Simulation summary

We ran LDA on In2Al3Ga3Te4S4 (Cm) (remark: doubtful: it includes the strain energy of another functional's geometry) and found that its formation energy is -0.5 eV/atom.

When Hg5S3Se2 (C2) is calculated with PBEsol+D3(BJ) (remark: doubtful: it includes the strain energy of another functional's geometry), the formation energy is -0.2 eV/atom.

We ran HSE on LaN2 (C2/c) (remark: doubtful: it includes the strain energy of another functional's geometry) and found that its formation energy is -0.8 eV/atom.

When ZrTi3Ni4In2Sb2 (C2) is calculated with r²SCAN, the formation energy is -0.6 eV/atom.

When an isolated sheet of MgZnSn6O8 is calculated with GGA-PBEsol, the formation energy is -1.4 eV/atom.

We ran GGA-PBEsol on Zr6C5O (C2/m) and found that its formation energy is -1.3 eV/atom.

We ran GGA-PBEsol on CoNiCu2 (P3m1) and found that its formation energy is 0.1 eV/atom.

We ran SevenNet-l3i5 (machine-learned potential) on Pt2Ni (I4_1/amd) and found that its formation energy is -0.1 eV/atom.

We ran GGA-PBEsol on CuV2O6 (P-1) and found that its formation energy is -2.0 eV/atom.

We ran AM05 on CaAuSb (P6_3mc) and found that its formation energy is -0.8 eV/atom.

When SrPb2Zr3F18 (Immm) is calculated with SevenNet-0+D3(BJ) (machine-learned potential), the formation energy is -3.4 eV/atom.

When ZnSnAs2 (I-42d) is measured, the formation enthalpy is -58.6 kJ/mol, or -0.152 eV/atom. When chalcopyrite ZnSnAs2 is calculated with HSE, the formation energy is -0.3 eV/atom.

In experiments on NaO2 (Fm-3m), the formation enthalpy is -260.2 kJ/mol (298 K). We ran r2SCAN+D4 on NaO2 (Pa-3) (remark: doubtful: it includes the strain energy of another functional's geometry) and found that its formation energy is -0.8 eV/atom.

We ran mBEEF on In3Ga2As5 (C2) (remark: doubtful: it includes the strain energy of another functional's geometry) and found that its formation energy is -0.4 eV/atom.

We ran r²SCAN on Y5RhPd4 (P4/mmm) and found that its formation energy is -0.9 eV/atom.

When Cu5Ge (Cmmm) is calculated with GGA-PBEsol, the formation energy is 0.0 eV/atom.